DFT results

crystal, space group, system, theory, remark, result
CoPt4, I4/mmm, "neutral Pt on the Co site (Pt_Co), cobalt-rich, 25 atoms/cell", HSE06 hybrid DFT, doubtful: it includes the strain energy of another functional's geometry, E_form 1.20 eV
Fr2PoCl4Br2, I4/mmm, -, HSE12, -, calculated electronic band gap 4.13 eV
Ca4Ag3Ge, R-3m, "substitutional Bi impurity at the Ge site (Bi_Ge), sublattice concentration 1/4", r2SCAN+SOC, -, density of states within about 0.4 eV of the Fermi energy 0.436 states/eV per atom
SbAlTe3(010) surface, P2_1/m, film thickness 6.1 Å, HSE12s, doubtful: it includes the strain energy of another functional's geometry, specific surface energy 0.23 J/m²
Tl2SnF2Cl4, C2/m, -, r2SCAN+rVV10, -, a-axis length 9.011 Å; length of lattice vector b 9.849 Å; unit-cell edge length c 6.637 Å; calculated density 5.403 g/cm^3; nearest-neighbor distance averaged over all atoms 2.396 Å; β (conventional cell) 132.4 deg
NbW3Al2N6, P1, "neutral N vacancy (V_N) (site 4 of 4), supercell of 36 atoms", r2SCAN+SOC, -, density of states within about 0.4 eV of the Fermi energy 0.279 states/eV per atom
MgNi2Si2, -, "(100) film, about 11 Å thick (on the ordered crystal's own axes), with In for the outermost Mg", DFT-LDA, -, calculated electronic band gap 0.00 eV
Ta2WMoC4(11-20) surface, P3m1, film thickness 5.9 Å, SG4, -, work function φ 4.12 eV
ZrAgCu, P-6m2, "neutral C interstitial, 36-atom cell", GAM, -, density of states within about 0.4 eV of the Fermi energy 0.629 states/eV per atom
SrPt2CuSi2(10-10) surface, P-3m1, film thickness 7.2 Å, HSEsol, -, work function φ 4.35 eV
Al2Se5, C2/m, -, r2SCAN+D3(BJ), -, a-axis length 12.76 Å; length of lattice vector b 3.774 Å; unit-cell edge length c 9.011 Å
Ni2PTe2, P6_3/mmc, "sheet, 3-layer", DFT-LDA, -, density of states within about 0.2 eV of the Fermi energy 0.554 states/eV per atom
barium nickelate, P6_3mc, -, HSE06 hybrid DFT, -, calculated widest band gap in the vicinity of the Fermi level 3.340 eV; calculated E_gap (HOMO-LUMO) 3.340 eV
ScAsSe(001) surface, Pnma, film thickness 13.6 Å, DFT (PBEsol), -, specific surface energy 0.82 J/m²
KLiZnTe2, I-4m2, "(100) surface, 17.3 Å film", r2SCAN meta-GGA, -, specific surface energy 0.39 J/m²
Ga6TeSe2S3, P3m1, "Hg substituting for Ga (site 3 of 6), 1 in 18", DFT-LDA, doubtful: it includes the strain energy of another functional's geometry, energy of substitution 1.18 eV
Y8Si5As, I-4, -, DFT (PBEsol), -, density of states within about 0.4 eV of the Fermi energy 0.576 states/eV per atom
rubidium hydrosulfide(100) surface, Cmcm, film thickness 4.9 Å, MS1, -, ionization energy 4.74 eV
Ni2Cu3Al4In, Cm, -, MACE-MPA-0 (machine-learned potential), -, mean atomic volume 14.3 Å3/atom
Hf3PtS8, P2/m, "sheet, 1L nanosheet", optB88-vdW, -, calculated electronic band gap 1.31 eV
Ir3B2(010) surface, Fdd2, film thickness 6.0 Å, DFT-LDA, -, calculated electronic band gap 0.00 eV
RbK4F5(010) surface, C2/m, film thickness 7.6 Å, r2SCAN meta-GGA, -, specific surface energy 0.44 J/m²
Hf3Ge2, P4/mbm, "substitutional Mg impurity at the Ge site (Mg_Ge), sublattice concentration 1/12", r2SCAN meta-GGA, -, a-axis length 7.179 Å; unit-cell edge length c 3.673 Å; mean dopant–neighbour distance over the 9 closest atoms 2.848 Å; volume change per atom 0.939 %
La2RhAu3Zn4, P-4m2, "neutral La on the Au site (La_Au) (4-fold site), 30 atoms per supercell, pure elements as reference", PET-OMAD-S (machine-learned potential), -, E_form 0.71 eV